Computed values

When BiO₆Pb₂Ta (P4/mmm, no. 123) (under 2 GPa) is calculated with r2SCAN, the lattice constant a is 4.214 Å, the unit-cell parameter c is 8.460 Å, the density is 9.951 g/cm^3, the mean nearest-neighbour (NN) spacing is 2.221 Å, the shortest Bi nearest-neighbour distance is 2.107 Å and the longest Bi bond length in the first coordination shell is 2.306 Å.
We ran PBEsol on C₂CoNi (Pm, no. 6) and found that its formation energy from the elements is 0.54 eV atom⁻¹.